First-principles data

| crystal | system | functional | remark | fraction of reflected electrons that keep their in-plane wavevector | fraction of electrons reflected into another band |
|---|---|---|---|---|---|
| Al termination of CsCl-type NiAl(100) with atomic C adsorbed at a coverage of one atom per cell | 131 Å² surface cell | r²SCAN | not checked against measurements | 0.64 | 0.06 |